Computed values

formula & functional & d(Si–Cl) at the transition state for the bond being cleaved [Å] & magnitude of the imaginary frequency at the transition state in the rigid-slab approximation [1/cm] & total net Bader charge of the adsorbed species in the TS geometry [e] & E_ZPE(TS) − E_ZPE(IS) [eV] \\
\hline
the reaction SiHCl2* → SiHCl* + Cl* on Si-terminated IrSi(011) (axes b < a < c) & rev-vdW-DF2 & 2.35 & 63 & 0.16 & -0.01 \\